First-principles data

With the study of a defect (r²SCAN+rVV10, along one configuration coordinate), we obtain for Ge at the Te position in ZnCd<sub>7</sub>Te<sub>8</sub> (space group F-43m, cubic) a FWHM of the defect emission band at 300 K of 0.26 eV and a Huang–Rhys parameter S of the defect center of 13.2.
Calculations on the (0001) surface of Zr2PS2 (space group R-3m) with r²SCAN+rVV10 yield a workfunction of 5.6 eV.
With r²SCAN+rVV10, we obtain for UNiSb2 (space group P4/nmm) a calculated energy band gap of 0.0 eV.
With HSEsol, we obtain for Hg<sub>7</sub>PbTl<sub>24</sub>Br<sub>40</sub> (space group I-4m2, tetragonal) a net spin moment of 0.0 μ_B/atom.
Calculations on Nb<sub>54</sub>O (space group P4/mmm, tetragonal) (without spin polarization) with r2SCAN yield a ΔH<sub>f</sub> of -0.1 eV/atom.
Calculations on a (10-10)-oriented hexagonal nickel antimonide surface (without spin polarization) with r2SCAN yield a surface energy γ of 0.9 J/m^2.
With r2SCAN, we obtain for a (311)-oriented cubic niobium nitride surface (remark: perhaps lowered by a distortion) a surface energy γ of 1.8 J/m^2.
With r2SCAN, we obtain for Hf<sub>7</sub>ReP<sub>16</sub>O<sub>56</sub> (space group P1, triclinic) (remark: the magnetic order is undecided) a highest magnetic moment on any atom of 1.47 μB, a magnetisation μ<sub>0M</sub> of 0.03 T and an energy gain of the FM state over the most stable alternative spin configuration of 0.0 meV per magnetic atom.